Formula  Space group  Case  Functional  Remark  Surface energy γ [J/m2]
(001)-oriented orthorhombic Ag$_{13}$Cu$_{10}$Te$_{3}$I$_{21}$ surface  No. 25  -  r2SCAN+rVV10  -  0.20
Sr2BeSb2  I-42d  (100) surface  r2SCAN+rVV10  -  0.63
Ti3Sb  Cmme  (101) surface  DFT-r2SCAN  -  1.54
(211)-oriented tetragonal Be$_{2}$SnSiAs$_{4}$ surface  No. 82  -  DFT-r2SCAN  may be polar  0.99
(101)-oriented tetragonal In$_{5}$Bi$_{3}$O surface  No. 140  -  r2SCAN+rVV10  perhaps lowered by a distortion  0.48
(100)-oriented orthorhombic CaTbAlTe$_{4}$ surface  No. 62  -  r2SCAN+rVV10  -  0.48
(102)-oriented monoclinic As$_{2}$Se$_{2}$S surface  No. 12  -  r2SCAN+rVV10  -  0.25
(312)-oriented orthorhombic Er$_{3}$Cu$_{3}$AlSi$_{2}$ surface  No. 36  -  DFT-r2SCAN  perhaps lowered by a distortion  1.34
(111)-oriented monoclinic CuZn$_{3}$Zr$_{4}$N$_{8}$ surface  No. 8  -  DFT-r2SCAN  -  1.33
RhIr2O6  P42/mnm  (110) surface  DFT-r2SCAN  -  1.70
(110)-oriented monoclinic Ta$_{3}$O$_{6}$N surface  No. 8  -  DFT-r2SCAN  -  1.08
(201)-oriented tetragonal ZrTaIr$_{2}$SnSb surface  No. 115  -  DFT-r2SCAN  may be polar  2.07